DFT results

| Crystal | Space group | System | experiment | Method | Result |
|---|---|---|---|---|---|
| tetragonal silver indium diselenide | - | (110) plane strained biaxially by +1% | unstrained AgInSe2 (chalcopyrite, I-42d): band gap = 1.24 eV (300 K) | HSE06 hybrid DFT | calculated VBM–CBM gap 0.98 eV |
| Sc₄AsSe₃ | I4/mmm, No. 139 | - | - | r2SCAN meta-GGA | E_f -1.81 eV atom⁻¹ |
| Co₆BSnPb | F4̄3m, No. 216 | - | - | r2SCAN meta-GGA | density of states N(E) averaged over approximately E_F ± 0.4 eV 0.915 states/eV per atom; near-E_F spin polarization -57.21 %; largest local magnetic moment (spin contribution) 1.354 μ_B |
| B₅P₂AsSb₂ | P1, No. 1 | P1 ordering, 44% unlike pairs | - | MACE-MPA-0 (machine-learned potential) | E_f 0.08 eV atom⁻¹ |
| MnScGe | P6̄2m, No. 189 | - | - | GGA-PBEsol | bulk modulus K 122 GPa |
| C₆H₁₁Cl₃O₂ | P2₁/c, No. 14 | under an applied pressure of 2 GPa | - | HSE06+D3 | calculated VBM–CBM gap 7.21 eV |
| InGa2BSb4 | R3m | - | - | r2SCAN meta-GGA | mean atomic volume 27.7 Å3/atom |
| Ga₂In₃Sb₅ | P4/mmm, No. 123 | - | - | r2SCAN meta-GGA | E_f 0.17 eV atom⁻¹ |